formula  symmetry  method  result
LaNi$_4$In  Cmmm  DFT-r2SCAN  interband part of Im ε(ω) at a photon energy of 3 eV 10; interband part of Im ε(ω) at a photon energy of 5 eV 7.2
InO  I4/mmm  DFT-r2SCAN  electron effective mass in the ab plane 0.27 m_e; electron effective mass m$_e$* along the c direction 0.087 m_e
V6Mn5Fe  Immm  DFT-r2SCAN  d$_{NN}$(V–Fe) 2.57 Å; d$_{NN}$(V–Mn) 2.58 Å
Pd$_8$AuZn$_2$  C2/m  DFT-r2SCAN  CIELAB lightness 83; redness (a*) 1; CIE b* 5; metric chroma C*$_{ab}$ 5